{"compound": "AlInO3", "space_group": "P63/mmc", "system": "oxygen vacancy (VO), Wyckoff position 4f (1/3, 2/3, 0.09)", "method": "r2SCAN with HSE06 band edges", "remark": "further charges may be stable", "free-to-bound emission linewidth at 300 K (hole capture in charge state +1) [eV]": 0.61}
{"compound": "Ge-I", "system": "substitutional cobalt (CoGe), at the chemical potential limit most favorable to the defect", "method": "r2SCAN with HSE06 band edges", "remark": "further charges may be stable", "formation energy ΔEf with the Fermi level at the center of the bandgap [eV]": 1.47}
{"compound": "Cu2ZnSnS4", "space_group": "I-4", "system": "Sb on Sn's site", "method": "r2SCAN with HSE06 band edges", "free-to-bound emission linewidth at 300 K (hole capture in charge state 0) [eV]": 0.21}
{"compound": "AgSbTeO6", "space_group": "P-31c", "system": "(11-24) surface, ending in O over AgSbTeO4, from the bulk band edges", "method": "r2SCAN", "valence band maximum below the vacuum level [eV]": 6.2}
{"compound": "Si5O25P6", "space_group": "R-3", "system": "silicon-site boron (BSi), Wyckoff 6c, x = 0, y = 0, z = 0.43, in the chemical potential limit that most favors the defect", "method": "r2SCAN with HSE06 band edges", "remark": "further charges may be stable", "formation energy ΔEf with the Fermi level at the center of the bandgap [eV]": -0.20}
{"compound": "Bi2AgSe3Cl", "space_group": "P21/m", "system": "silver-on-bismuth antisite defect (AgBi), Wyckoff site 2e at 0.19, 0.25, 0.93, growth conditions giving the lowest defect formation energy", "method": "r2SCAN+rVV10 with HSE06 band edges", "remark": "further charges may be stable", "formation energy ΔEf with the Fermi level at the center of the bandgap [eV]": 0.60}
{"compound": "AlGa3N4", "space_group": "Cm", "system": "nitrogen vacancy (VN), crystallographic site 2a located at 0.44, 0, 0.77", "method": "DD-RSH-CAM", "E(−1/0) - E_VBM [eV]": 3.99, "E_CBM - E(−1/0) [eV]": 0.27}
{"compound": "SnBaSi3O9", "space_group": "P-6c2", "system": "barium vacancy (VBa), at the chemical potential limit most favorable to the defect", "method": "r2SCAN with HSE06 band edges", "remark": "further charges may be stable", "formation energy ΔEf with the Fermi level at the center of the bandgap [eV]": 2.12}
{"compound": "Pd3Sr2P3", "space_group": "Immm", "system": "(116)-oriented surface, terminated by 2 P over Pd", "method": "r2SCAN", "γ_surf [J/m2]": 0.8}
{"compound": "Heusler TmAu2In", "space_group": "Fm-3m", "system": "(111) surface, ending in half a plane of In over Au", "method": "r2SCAN", "change in distance of the outermost In atoms from the slab midplane on relaxation [Å]": -0.21}
{"compound": "NiCsI3", "space_group": "P63/mmc", "system": "(10-10)-oriented surface, terminated by Cs over I, from the bulk band edges", "method": "HSE06", "valence band maximum below the vacuum level [eV]": 5.5}
{"compound": "AlB2-type HfB2", "system": "(10-10)-oriented surface, terminated by a half layer of Hf over B", "method": "r2SCAN", "γ_surf [J/m2]": 4.0}